crystal & symmetry & case & functional & remark & result \\
\hline
(11-20) PtNi$_{2}$Cu$_{3}$ surface & P3m1 & 6.5 Å thin film & MACE-MPA-0 (machine-learned potential) & - & E$_{surf}$ 1.81 J m⁻² \\
KTlCl$_{2}$ & R3m & - & r2SCAN+SOC & doubtful: it includes the strain energy of another functional's geometry & heat of formation -1.64 eV/atom \\
In$_{2}$Al$_{2}$As$_{2}$PSb & Cm & - & r2SCAN & - & excess enthalpy over a mechanical mixture of Cm In$_{2}$Al$_{2}$P$_{3}$Sb and Cm In$_{2}$Al$_{2}$As$_{3}$Sb 1.399 meV atom⁻¹ \\
MgHgS$_{2}$ & Cm & - & r2SCAN & without LO-TO splitting & maximum zone-center phonon frequency (no LO-TO splitting) 348 1/cm \\
K$_{2}$RuBr$_{6}$ & C2/m & - & HSE06 & - & maximum local spin moment 1.610 μB \\
Zn$_{2}$Cr$_{3}$AlSe$_{8}$ & R-3m & - & MACE-MPA-0 (machine-learned potential) & - & average volume per atom 21.3 Å^3/atom \\
HfTiN & P3m1 & C substituting for N, 1 in 9 & PBEsol & - & substitution energy E$_{sub}$ 2.03 eV \\
Be$_{2}$CuGaSe$_{4}$ & I-42m & - & PET-OMAD-S (machine-learned potential) & - & elastic modulus C$_{44}$ 52.91 GPa; Poisson's ratio (Hill) 0.271; polycrystalline longitudinal sound velocity 4.940 km/s; v$_{t}$ (polycrystal) 2.771 km/s; θ$_{D}$ from elastic constants 343.6 K \\